Q: What does r²SCAN give for cubic NaBeSb (#198)?
A: The calculated band gap is 1.31 eV.

Task: estimate the r²SCAN result for Hf2Zr2Al3 (P6/mmm) (no spin).
Answer: calculated band gap 0.00 eV

Q: What does r²SCAN give for SrMoN2 (P4/nmm)?
A: The calculated band gap is 0.00 eV.

Q: What does PBE give for rhombohedral Mn₂Ni₃Pt₃ (#166)?
A: The calculated band gap is 0.00 eV.